DFT results

monoclinic HfO2 (space group P21/c, No. 14), Re atom occupying a Hf lattice site (ReHf), net spin 2 μB at charge +1 and 3 μB at charge 0 by r2SCAN (remark: a lower electronic state was found; the host also self-traps holes; from an extrapolated curve; such barriers missed their lab check, and real ones can be far lower) => classical capture barrier from the configuration-coordinate curves (hole capture at charge 0) 0.29 eV